formula & symmetry & case & functional & remark & result \\
\hline
one Na atom on substrate-free monolayer 1H-MoTe$_{2}$ with an isolated O_Te point defect in the top Te sublayer & - & - & HSE06+rVV10 on r2SCAN+rVV10 geometries & the same calculation in r2SCAN+rVV10 missed its lab check & maximum binding energy over all sites, relative to the free atom (positive = bound) 2.04 eV; energy of the most strongly bound site measured from the adatom state on the pristine sheet -0.87 eV \\
Al(Me-amd) adsorbed on Al/Rh-terminated RhAl(110) & - & Me-amd: N,N'-dimethylacetamidinate & r2SCAN+rVV10//rev-vdW-DF2 & the same calculation in rev-vdW-DF2 missed its lab check & E$_{form}$ using solid Al and CH$_{4}$, NH$_{3}$ and H$_{2}$ gases as references 2.03 eV \\
hydroxylated monoclinic HfO2(001), with 7.6 bridging OH per nm² & - & reaction O-H* + WF6 → O-WF5* + HF (first ligand exchange), 1.06 nm² cell & RPBE//r2SCAN+rVV10 & r2SCAN+rVV10 missed its lab check on barriers; a barrierless path may exist; other bonds change too; the saddle may be that of another motion & activation barrier (from an intermediate) 0.86 eV; ΔE$_{TS}$ (vs. separated reactants) 1.01 eV; reverse barrier (from an intermediate) 0.81 eV \\
thermal AB-cycle ALD of MoSi$_{2}$ (A = MoCl$_{4}$, B = Si$_{2}$H$_{6}$) on Si-terminated tetragonal MoSi$_{2}$(112) & - & doses: 10 Pa for 2 s then 100 Pa for 10 s, with 5 s purges & a mean-field microkinetic model on rev-vdW-DF2 (worse than guessing on published processes) & this model missed its lab check; some by-products' volatility is assumed; saturation is unsure, as dense layers rebuild the surface; no growth of MoSi2; that may be false, as this functional puts deposition too far uphill & net growth per cycle (GPC) of Mo at 100 °C 0.00 atoms/nm²; net growth per cycle (GPC) of Si at 100 °C 0.00 atoms/nm² \\
OH-terminated α-cristobalite SiO$_{2}$(101) (4.9 single silanols/nm²) & - & etch step (*O)3Si(OH) + HF(g) + H2O(g) → (*O)2SiF(OH) + *OH + H2O(g) (HF breaking the Si-O back bond, with H2O as the proton's relay), 1.63 nm² cell & ωB97M-V//r2SCAN+rVV10 & r2SCAN+rVV10 missed its lab check on barriers & intrinsic activation energy (relative to the adsorbed reactant) 1.15 eV; ΔE$_{TS}$ (relative to the separated reactants) -0.05 eV; backward barrier from the adsorbed product state 0.41 eV \\
MeOH adsorbed on bare β-Mo2N(001) & - & coverage 0.69 per nm², intact & r2SCAN+rVV10 & this method missed its lab check; the surface is metastable, as it has a lower form & binding energy to the surface (negative if bound) -1.06 eV \\
gas-phase reaction Al(CH2CHCH2)(C2H5)2 → AlH(CH2CHCH2)(C2H5) + C2H4 & - & - & optB88-vdW//PBE0-D3(BJ) & the same calculation in ωB97M-V missed its lab check & molar reaction enthalpy at 298 K 109.2 kJ mol⁻¹ \\
InGaZnO$_{4}$ (indium gallium zinc oxide) & P2/m & N-vacancy pair (N$_{\mathrm{O}}$–Va$_{\mathrm{In}}$), Ga and Zn ordered in rows, charge +2, on the In site with 6 O at 2.15 to 2.21 Å and the O site with 1 Ga at 1.94 Å and 3 In at 2.21 to 2.23 Å, atom: In with 6 O at 2.10 to 2.45 Å, 2.3 Å from the defect & HSE06 ΔSCF on r2SCAN geometries & such values missed their lab check, which had only other elements & ΔE$_{B}$(In 3d) relative to the same site in the perfect lattice 1.27 eV; In 3d core-level binding energy shift relative to the average over In sites in the perfect crystal 1.24 eV \\